{"compound": "aminated m-HfO2(001) with 3.8 bridging NH2/nm² and 3.8 bridging OH/nm²", "system": "Cl atom (bonded to Hf of the surface; accepting an H bond from N) of reacted Cl2 (split into Cl (on Hf) and Cl (on N)), coverage 0.95 per nm²", "method": "r2SCAN+rVV10", "remark": "the surface is metastable, as it has a lower form; other products may be lower", "distance from adsorbate Cl to the bonded surface Hf atom [Å]": 2.57, "d(H···A) of the H-bond accepted from N [Å]": 2.38, "perpendicular height above the outermost heavy atom of the adsorbate-free substrate [Å]": 1.1}